[GGA-PBEsol] Ta at the Σ13 (510)[001] symmetric tilt grain boundary in bcc Mo, 1.32 solute atoms per nm² (remark: the same calculation in r2SCAN missed its lab check): segregation energy from its most stable site in bulk Mo (negative if bound) (most stable site) = -0.36 eV